- HfO2 (Pca21, No. 29), C_O-La_Hf pair, charge-state-specific ground-state geometry: hybrid DFT (HSE06) (remark: not checked against measurements) V_rel (q = -1, E_F = VBM) 16.8 Å^3, relaxation volume at charge -1, Fermi level at the bottom of the conduction band 15.4 Å^3, rate of change of the formation energy with equibiaxial tensile strain in (001), charge -1, Fermi level at the top of the valence band -214 meV/%, first derivative of the defect formation energy with respect to tensile strain, [100] uniaxial stress, q = -1, Fermi level pinned at the top of the valence band -98 meV/%
- amorphous In-Zn-O with In:Zn = 1:3, O atom (bonded to 1 In and 3 Zn; 3.94 Å from the defect) at interstitial H (charge -1; as a hydroxyl; nearest metals Zn at 2.5 Å, Zn at 2.6 Å, Zn at 2.7 Å, Zn at 2.7 Å and Zn at 2.8 Å): LAK on r²SCAN geometries (remark: such values missed their lab check; a learned potential made the glass; it may ionize in a larger cell; metals trap two of the electrons, and in HSE06 such forms are almost never as stable as charge +1; includes a lasting rearrangement of the glass) ¹⁷O quadrupole coupling constant (C_Q) -1.37 MHz
- α-cristobalite SiO2(101) with 4.9 single silanols per nm², gain peak (mostly the O-H stretch of hydrogen-bonded OH bonded to Si; the lower in wavenumber of 2 such) in the infrared difference spectrum (after less before, reacting groups only, field normal to the surface, 20 cm-1 line width) of the step O-H* + Mo(NMe2)4 → O-Mo(NMe2)3* + HNMe2, 1.6 nm² cell: r²SCAN+rVV10 (remark: not checked against measurements; the product may have lower forms) IR intensity gain per cell, expressed as a single line of equal peak height 460 km/mol
- pristine (10-10)-oriented slab of wurtzite-phase ZnO, surface Zn atom (bonded to H and 2 O; 0.3 Å above the adsorbate-free surface's top heavy atom) beside reacted SiH4 (split into SiH3 (on O) and H (on Zn)), θ = 0.75 nm⁻²: HSE06 ΔSCF on r²SCAN+rVV10 geometries (remark: its lab check passed, but had no case like this; other products may be lower) Zn 2p3/2 core-level shift with respect to the substrate line 0.48 eV
- monoclinic ZrO2 (P21/c), Al on Zr's site next to Hf on Zr's site, charge 0, spin 1/2, about C1 symmetry, nucleus: Hf with 7 O at 2.04 to 2.27 Å, part of the defect, 5.68 Å from the atom with the most spin: PBEsol on HSE06 geometries (remark: a lower, rearranged state exists; the isotropic part lacks core polarization) isotropic hyperfine coupling constant of ¹⁷⁷Hf -0.48 MHz, ¹⁷⁷Hf anisotropic hyperfine parameter b (A∥ = a + 2b) 0.00 MHz
- bare MgO(100) surface, surface Mg atom (bonded to H and 5 O; level with the adsorbate-free surface's top heavy atom) beside intact adsorbed SiH2(NEt2)2, θ = 0.57 nm⁻²: r²SCAN ΔSCF on r²SCAN+rVV10 geometries (remark: its lab check passed, but had no case like this) Mg 2p3/2 core-level shift with respect to the substrate line 0.55 eV, initial-state Mg 2p3/2 chemical shift referenced to the substrate signal 0.48 eV, final-state relaxation term in BE(Mg 2p3/2) − BE(substrate Mg 2p3/2) 0.07 eV
- freestanding (100)-oriented Hf0.5Zr0.5O2 thin film 6 cation layers thick, cut from the ferroelectric orthorhombic Pca2_1 phase, c as polar axis, alternating Hf and Zr planes, 1×2 cell, no passivation, 2 In for Hf with 1 O vacancy per cell of 51 Å², dopants in the sub-surface cation layer at the face lower in vacuum level before doping: one-shot HSE06 on r²SCAN+rVV10 orbitals and geometries (remark: not checked against measurements; the k-mesh can miss a band edge) vacuum level minus VBM at the face whose vacuum level was higher before doping 8.36 eV, ionization energy of the face with the lower pre-doping vacuum level 8.36 eV, electron affinity at the face with the higher vacuum level before doping 3.67 eV, EA on the side with the lower vacuum level before dopant incorporation 3.67 eV, calculated bandgap (counting any surface states) 4.7 eV
- oxygen vacancy (V_O) close to the interface between amorphous Y2O3 and amorphous SiO2, 1.3 Å from interface 1 in a-SiO2, coordinated by 2 Si and 1 Y: hybrid DFT (HSE06) (remark: one site in one model; this method missed its lab check) isotropic 29Si hyperfine splitting constant of the atom bearing the most spin density, in the +1 charge state -751.8 MHz